Simulation summary

diffusion of the pair of substitutional Cl and a vacancy on Si sites along the (011) twin boundary in C54 TiSi2, with a the shortest axis and c the longest / r²SCAN (remark: not checked against measurements) / point-defect segregation energy from bulk TiSi2 (negative if exothermic): -1.10 eV